compound & space group & case & theory & remark & result \\
\hline
GeSe & - & Al substituting for Ge in a sheet, 25% Al & LDA (VWN) & doubtful & total spin magnetic moment of the cell 0.248 μ_B; largest single-site spin moment (m$_{max}$) 0.059 μ_B \\
Ge$_{3}$Si$_{3}$N$_{8}$ & P-6 & neutral vacant nitrogen site (next to 1 Ge and 2 Si), cell size N$_{atoms}$ = 28 & DFT-PBEsol & doubtful & total spin magnetic moment of the cell 0.333 μ_B; largest single-site spin moment (m$_{max}$) 0.050 μ_B \\
A-type Y2O3 & P-3m1 & N substituting for O (6-fold site), 5.56% N & DFT-PBE & - & total spin magnetic moment of the cell 1.004 μ_B; largest single-site spin moment (m$_{max}$) 0.505 μ_B \\
Mo$_{2}$STe$_{3}$ & P3m1 & antimony substituting for tellurium (site 3 of 3), Sb doping level: 16.7% & MS2 & doubtful & total spin magnetic moment of the cell 0.226 μ_B; largest single-site spin moment (m$_{max}$) 0.145 μ_B \\
CoGa$_{2}$O$_{4}$ (cobalt gallate) & I4$_{1}$/amd & aluminum substituting for cobalt, 1 out of 4 & DFT-PBE & doubtful: the moment doesn't fit the electron count, so bands are partly filled on this k-mesh & total spin magnetic moment of the cell 2.902 μ_B; largest single-site spin moment (m$_{max}$) 2.411 μ_B \\
Pb$_{4}$TeSe$_{3}$ & Pm-3m & aluminum substituting for lead (next to 4 Se and 2 Te), 1 out of 16 & DFT-PBEsol & doubtful & total spin magnetic moment of the cell 0.263 μ_B; largest single-site spin moment (m$_{max}$) 0.041 μ_B \\
Li2HfWO6 & R3 & Sc substituting for Hf, 1 in 4 & PW91 & doubtful & total spin magnetic moment of the cell 1 μ_B \\
NbTa$_{3}$O$_{10}$ & Amm2 & nitrogen substituting for oxygen (site 3 of 6), 1 out of 20 & DFT (LDA) & - & total spin magnetic moment of the cell 1 μ_B; largest single-site spin moment (m$_{max}$) 0.606 μ_B \\
SrBaNBr & R3m & carbon substituting for nitrogen, 1 out of 7 & PW91 & - & total spin magnetic moment of the cell 1 μ_B; largest single-site spin moment (m$_{max}$) 0.588 μ_B \\
AuNa$_{5}$O$_{2}$S & P4/mmm & lead substituting for gold, 1 out of 4 & DFT-PBE & - & total spin magnetic moment of the cell 1 μ_B; largest single-site spin moment (m$_{max}$) 0.117 μ_B \\
LiHS (lithium hydrosulfide) & Ama2 & neutral vacant lithium site, cell size N$_{atoms}$ = 48 & DFT-PBE & - & total spin magnetic moment of the cell 1 μ_B; largest single-site spin moment (m$_{max}$) 0.411 μ_B \\
W$_{2}$SSe$_{3}$ & C2/m & chlorine substituting for selenium (site 2 of 3), Cl doping level: 16.7% & r2SCAN+rVV10 & doubtful & total spin magnetic moment of the cell 0.143 μ_B; largest single-site spin moment (m$_{max}$) 0.069 μ_B \\
Cs2PdC2 & P-3m1 & Ga substituting for C, 1 in 12 & DFT-r2SCAN & - & total spin magnetic moment of the cell 1 μ_B; largest single-site spin moment (m$_{max}$) 0.270 μ_B \\
Ga2AlN2P & Cm & Zn substituting for Al (site 2 of 2), 16.7% Zn & WC & doubtful: a missing or small moment may come from starting with too little spin, or none & total spin magnetic moment of the cell 0.000 μ_B; largest single-site spin moment (m$_{max}$) 0.000 μ_B \\
PdSeO$_{3}$ (palladium selenite) & - & neutral vacant selenium site in a sheet, cell size N$_{atoms}$ = 20 & DFT (LDA) & doubtful: the moment doesn't fit the electron count, so bands are partly filled on this k-mesh & total spin magnetic moment of the cell 0.996 μ_B; largest single-site spin moment (m$_{max}$) 0.333 μ_B \\
RuAl2 & I4/mmm & Au substituting for Ru, 1 in 9 & DFT-PBE & doubtful: the moment doesn't fit the electron count, so bands are partly filled on this k-mesh & total spin magnetic moment of the cell 0.569 μ_B; largest single-site spin moment (m$_{max}$) 0.090 μ_B \\
Ga$_{3}$InS$_{4}$ & P3m1 & neutral vacant indium site, cell size N$_{atoms}$ = 32 & DFT (LDA) & doubtful: the moment doesn't fit the electron count, so bands are partly filled on this k-mesh & total spin magnetic moment of the cell 0.778 μ_B; largest single-site spin moment (m$_{max}$) 0.145 μ_B \\
hexagonal lanthanum oxide & - & neutral vacant lanthanum site, cell size N$_{atoms}$ = 30 & DFT-PBEsol & - & total spin magnetic moment of the cell 3 μ_B; largest single-site spin moment (m$_{max}$) 0.286 μ_B \\
Nb$_{2}$LiNaBr$_{12}$ & Pc & tellurium substituting for bromine (site 4 of 12), 1 out of 24 & r2SCAN+D3(BJ) & doubtful & total spin magnetic moment of the cell 0.111 μ_B; largest single-site spin moment (m$_{max}$) 0.055 μ_B \\
BiCuSCl$_{2}$ & Cmcm & arsenic substituting for sulfur, 1 out of 6 & PBEsol+D3(BJ) & doubtful & total spin magnetic moment of the cell 0.368 μ_B; largest single-site spin moment (m$_{max}$) 0.071 μ_B \\
α-silicon nitride & - & neutral vacant nitrogen site (site 2 of 4), cell size N$_{atoms}$ = 28 & DFT-PBE & - & total spin magnetic moment of the cell 1 μ_B; largest single-site spin moment (m$_{max}$) 0.105 μ_B \\
MgPbLi$_{2}$P$_{2}$O$_{8}$ & P-3 & nitrogen substituting for oxygen (2-fold site), N doping level: 12.5% & revPBE+D3(BJ) & - & total spin magnetic moment of the cell 1 μ_B; largest single-site spin moment (m$_{max}$) 0.548 μ_B \\
AlCrO$_{2}$Cl$_{2}$ & Pmm2 & nitrogen substituting for oxygen (site 2 of 2), N doping level: 12.5% & vdW-DF-C09 & - & total spin magnetic moment of the cell 11 μ_B; largest single-site spin moment (m$_{max}$) 2.744 μ_B \\
Cd$_{4}$Se$_{3}$S & P-43m & neutral vacant cadmium site, cell size N$_{atoms}$ = 32 & PBE+rVV10L & doubtful: the moment doesn't fit the electron count, so bands are partly filled on this k-mesh & total spin magnetic moment of the cell 0.768 μ_B; largest single-site spin moment (m$_{max}$) 0.072 μ_B \\